DFT results

1. wurtzite AlN containing 8.33 at.% erbium relative to total cations, stress-free, Al44Er4N48 SQS supercell, one configuration: LDA (remark: the same calculation in r2SCAN+rVV10 missed its lab check) electromechanical coupling kt² 10.4 %
2. Ca/Ge co-substituted wurtzite AlN with cation-site fractions of 8.33% Ca and 8.33% Ge, stress-free, Al40Ca4Ge4N48 SQS supercell, one configuration: r2SCAN+rVV10 (remark: this method missed its lab check) electromechanical coupling kt² 6.6 %
3. wurtzite Al0.67Sc0.33N containing 16.7 at.% yttrium relative to total cations, (0001) epitaxial film, +2% biaxial strain, alloy modeled by one Al24Sc16Y8N48 SQS: r2SCAN+rVV10 (remark: this method missed its lab check) electromechanical coupling kt² 34.3 %
4. Na/Y co-substituted wurtzite ZnO with cation-site fractions of 4.17% Na and 4.17% Y, stress-free, Zn44Na2Y2O48 SQS supercell, one configuration: LDA (remark: not checked against measurements) electromechanical coupling kt² 11.4 %
5. wurtzite AlN with Yb on 25% of the cation sites, stress-free, one quasi-random Al36Yb12N48 cell: r2SCAN (remark: the same calculation in r2SCAN+rVV10 missed its lab check) electromechanical coupling kt² 12.4 %
6. wurtzite ZnO:Hf with 2.08% cation-site substitution and 2.08% of cation sites vacant for charge compensation, stress-free, Zn46HfO48 SQS supercell, one configuration: r2SCAN+rVV10 (remark: not checked against measurements) electromechanical coupling kt² 12.8 %
7. Mg/Si co-substituted wurtzite AlN with cation-site fractions of 4.17% Mg and 4.17% Si, stress-free, Al44Mg2Si2N48 SQS supercell, one configuration: r2SCAN+rVV10 (remark: this method missed its lab check) electromechanical coupling kt² 6.8 %
8. wurtzite AlN with Zn on 16.7% of the cation sites and Si on 16.7% of the cation sites, (0001) film at -2% biaxial strain, one quasi-random Al32Zn8Si8N48 cell: r2SCAN+rVV10 (remark: this method missed its lab check) electromechanical coupling kt² 2.1 %
9. Ca/Ge co-substituted wurtzite GaN with cation-site fractions of 25% Ca and 25% Ge, stress-free, Ga24Ca12Ge12N48 SQS supercell, one configuration: HSE06 (remark: not checked against measurements) electromechanical coupling kt² 4.2 %
10. wurtzite ZnO containing 16.7 at.% magnesium relative to total cations, (0001) epitaxial film, +1% biaxial strain, alloy modeled by one Zn40Mg8O48 SQS: LDA (remark: not checked against measurements) electromechanical coupling kt² 12.2 %
11. Zn/Hf co-substituted wurtzite GaN with cation-site fractions of 16.7% Zn and 16.7% Hf, (0001) epitaxial film, -2% biaxial strain, alloy modeled by one Ga32Zn8Hf8N48 SQS: PBEsol (remark: not checked against measurements) electromechanical coupling kt² 2.3 %
12. wurtzite GaN containing 8.33 at.% yttrium relative to total cations, (0001) epitaxial film, -1% biaxial strain, alloy modeled by one Ga44Y4N48 SQS: PBEsol (remark: not checked against measurements) electromechanical coupling kt² 2.4 %
13. wurtzite AlN containing 33.3 at.% gadolinium relative to total cations, stress-free, Al32Gd16N48 SQS supercell, one configuration: HSE06 (remark: the same calculation in r2SCAN+rVV10 missed its lab check) electromechanical coupling kt² 10.3 %
14. scandium-doped wurtzite AlN (33.3% of cation sites) with dopants filling consecutive basal planes in turn, Al32Sc16N48 supercell, cell shape and volume relaxed to zero stress: LDA (remark: the same calculation in r2SCAN+rVV10 missed its lab check) electromechanical coupling kt² 11.2 %
15. wurtzite Al0.83Sc0.17N containing 12.5 at.% indium relative to total cations, stress-free, Al34Sc8In6N48 SQS supercell, one configuration: PBEsol (remark: the same calculation in r2SCAN+rVV10 missed its lab check) electromechanical coupling kt² 10.8 %
16. hexagonal wurtzite AlN with a cation-site Ca fraction of 4.17% and an anion-site O fraction of 4.17%, stress-free, Al46Ca2N46O2 SQS supercell, one configuration: HSE06 (remark: the same calculation in r2SCAN+rVV10 missed its lab check) electromechanical coupling kt² 8.3 %
17. wurtzite ZnO containing 33.3 at.% magnesium relative to total cations, (0001) epitaxial film, -3% biaxial strain, alloy modeled by one Zn32Mg16O48 SQS: PBEsol (remark: not checked against measurements) electromechanical coupling kt² 4.9 %
18. wurtzite AlN containing 8.33 at.% indium relative to total cations, (0001) epitaxial film, -3% biaxial strain, alloy modeled by one Al44In4N48 SQS: PBEsol (remark: the same calculation in r2SCAN+rVV10 missed its lab check) electromechanical coupling kt² 2.7 %
19. Zn/Ti co-substituted wurtzite GaN with cation-site fractions of 8.33% Zn and 8.33% Ti, (0001) epitaxial film, +2% biaxial strain, alloy modeled by one Ga40Zn4Ti4N48 SQS: r2SCAN+rVV10 (remark: not checked against measurements) electromechanical coupling kt² 4.2 %
20. Li/Ti co-substituted wurtzite AlN with cation-site fractions of 2.08% Li and 4.17% Ti, stress-free, Al45Ti2LiN48 SQS supercell, one configuration: HSE06 (remark: the same calculation in r2SCAN+rVV10 missed its lab check) electromechanical coupling kt² 8.2 %
21. wurtzite ZnO with Mg on 50% of the cation sites, with the dopants confined to every second basal plane, stress-free, Zn24Mg24O48 cell: r2SCAN+rVV10 (remark: not checked against measurements) electromechanical coupling kt² 17.0 %
22. wurtzite Ga0.75Sc0.25N containing 12.5 at.% lanthanum relative to total cations, stress-free, Ga30Sc12La6N48 SQS supercell, one configuration: HSE06 (remark: not checked against measurements) electromechanical coupling kt² 9.8 %
23. wurtzite Al0.75Sc0.25N containing 8.33 at.% gallium relative to total cations, (0001) epitaxial film, +3% biaxial strain, alloy modeled by one Al32Sc12Ga4N48 SQS: PBEsol (remark: the same calculation in r2SCAN+rVV10 missed its lab check) electromechanical coupling kt² 33.3 %
24. Zn/Zr co-substituted wurtzite GaN with cation-site fractions of 25% Zn and 25% Zr, stress-free, Ga24Zn12Zr12N48 SQS supercell, one configuration: r2SCAN+rVV10 (remark: not checked against measurements) electromechanical coupling kt² 17.3 %